Crystal, System, Functional, Remark, Energy of the overall reaction per atom removed [eV]
(11-20)-oriented α-AlF₃, "reaction Al* + 3 F* + PMe3(g) → Al vacancy + AlF3(PMe3)(g) at a top Al atom (originally bonded to 5 F), 1.39 nm^2 surface supercell", rev-vdW-DF2//r2SCAN+rVV10, not checked against measurements, 2.02